Simulation summary

Calculations on the ZrSiO4(100)/Pd(001) interface with r2SCAN+rVV10 yield a spacing of 1.85 Å.

With HSE06 + SOC, we obtain for MgS0.8125Se0.1875/Ge0.90625Sn0.09375 on Ge(110) (remark: this method failed a lab check: barrier for electrons) an electron barrier from the first layer into the second of -0.597 eV.

Calculations on Fe3Mg on amorphous HfSiO4 with r2SCAN (remark: a learned potential made the glass; this method failed a lab check: effective work function on HfO₂) yield an effective work function of 3.866 eV.

Calculations on an orthorhombic Nb3B4(001)/monoclinic HfZrO4(001) [ferroelectric hafnia (100)] stack with r2SCAN+rVV10 with HSE06 band edges (remark: this method failed a lab check: a barrier's change between two metals on one substrate) yield an electron barrier of 1.64 eV and a hole barrier of 4.08 eV.

Calculations on P-1 Nb2Se9(001) on Fd-3m ZnFe2O4(100) with r2SCAN+rVV10 yield a work of separation of 1.21 J/m², a shortest distance across of 1.96 Å and an interface dipole of -0.44 eV.

Calculations on Fm-3m MgSe(100) on I41/a CaZnF4(001) with r2SCAN+rVV10 yield a work of separation of 1.19 J/m², a shortest distance across of 1.97 Å and an interface dipole of -0.45 eV.

With r2SCAN+rVV10, we obtain for P-3m1 Sc2C(0001) on Cmcm ZrSi2(021) a work of separation of 2.89 J/m², a shortest distance across of 2.52 Å and a contact potential of -0.58 eV.

Calculations on cubic SiGe(110) on trigonal Si3N4(10-10) with r2SCAN+rVV10 yield a work of separation of 2.53 J/m², a shortest distance across of 1.73 Å and an interface dipole of 0.72 eV.

With r2SCAN, we obtain for HfO2 with a crystalline Ta3Zr metal gate, with 2 interfacial O atoms per nm² (remark: a learned potential made the glass) a work function of the parted electrode of 4.255 eV and a unrelaxed work of separation of 3.134 J/m².

Calculations on Pb in place of Ge or Si at the interface of Si0.5Ge0.5 on Si(001) (1.69×10¹⁴ per cm²) with HSE06 (remark: the alloy is an ordered stand-in) yield an energy relative to the main interface site (in place of Si, in the interior of Si) of 0.05 eV, an energy relative to the main interface site (in place of Si, in the first atomic layer of Si) of 0.00 eV, an energy relative to the main interface site (in place of Ge, in the second atomic layer of Si0.5Ge0.5) of 0.01 eV and an energy relative to the main interface site (in place of Si, in the interior of Si0.5Ge0.5) of 0.01 eV.

With r2SCAN, we obtain for S in place of Ge or Si at the interface of Ti5Si3(0001) on Si0.5Ge0.5(111) (1.88×10¹⁴ per cm²) (remark: another sort of site lies lower; the contact is strongly strained; a lone dopant may differ; an idealized interface; this method failed its lab check) an energy relative to the main interface site (in place of Ge, in the interior of Si0.5Ge0.5) of 3.49 eV, an energy relative to the main interface site (as an interstitial, in the interior of Si0.5Ge0.5) of 3.26 eV, an energy relative to the main interface site (in place of Ge, in the third atomic layer of Si0.5Ge0.5) of 2.20 eV, an energy relative to the main interface site (in place of Ge, in the first atomic layer of Si0.5Ge0.5) of 1.09 eV, an energy relative to the main interface site (in place of Si, in the first atomic layer of Ti5Si3) of 0.84 eV and an energy relative to the main interface site (in place of Si, in the second atomic layer of Ti5Si3) of 0.00 eV.

With r2SCAN+rVV10, we obtain for TiO2(101) (I41/amd) on monoclinic LaNbO4(010) a work of separation of 1.05 J/m², a shortest distance across of 1.98 Å and an interface dipole of 0.96 eV.

With r2SCAN+rVV10 with HSE06 band edges, we obtain for loellingite FeAs2(101) on a tetragonal Rb2HgO2(001) substrate a valence offset (film less substrate) of 0.33 eV and a conduction offset (film less substrate) of -1.74 eV.

Calculations on NaCl-type GdSb(100) on cubic Ca(100) with r2SCAN+rVV10 yield a work of separation of 1.09 J/m², a shortest distance across of 3.03 Å and a contact potential of 1.26 eV.

With r2SCAN+rVV10, we obtain for hexagonal TaB2(10-11) on zircon GdVO4(110) a shortest distance across of 2.04 Å and an interface dipole of -0.20 eV.

Calculations on a hexagonal MoC(10-10)/hexagonal CuAlO2(10-10) stack with r2SCAN+rVV10 with HSE06 band edges (remark: this method failed a lab check: a barrier's change between two metals on one substrate) yield an electron barrier of 2.16 eV and a hole barrier of 1.34 eV.

With r2SCAN+rVV10, we obtain for cubic ZrIr3(111) on tetragonal CdAs2(100) (remark: this method failed a lab check: work of separation) a work of separation of 2.58 J/m².

Calculations on MoS2/SnS2 bilayer with HSE06 with r2SCAN's spin-orbit shift yield a computed lower sheet's gap of 2.457 eV and a computed upper sheet's gap of 2.074 eV.

With HSE06 + SOC, we obtain for the junction between Cd0.375Mg0.625Se and Zn0.3125Mg0.6875Se on InP(001) an electron barrier from the first layer into the second of 0.346 eV, a hole barrier from the first layer into the second of 0.087 eV, a computed first layer's gap of 2.562 eV and a computed second layer's gap of 2.995 eV.

Calculations on Er on β-Ga2O3(001) with r2SCAN yield an interface energy of -6.68 J/m².

Calculations on tetragonal SnO(001) on orthorhombic BiInO3(110) with r2SCAN+rVV10 yield a work of separation of 0.24 J/m², a shortest distance across of 3.36 Å and an interface dipole of -0.17 eV.

Calculations on rhombohedral Ti5Al2C3(0001) on rhombohedral KErS2(0001) with r2SCAN+rVV10 yield a shortest distance across of 3.97 Å and an interface dipole of 2.86 eV.

Calculations on Hf0.9Mg0.1O1.9/Ge with r2SCAN (remark: a learned potential made the glass; this method failed its lab check) yield an insulator density of 8.674 g/cm³ and an insulator's optical permittivity of 4.077.

With r2SCAN+rVV10, we obtain for the KBr(001)/Ni(111) interface a spacing of 2.79 Å.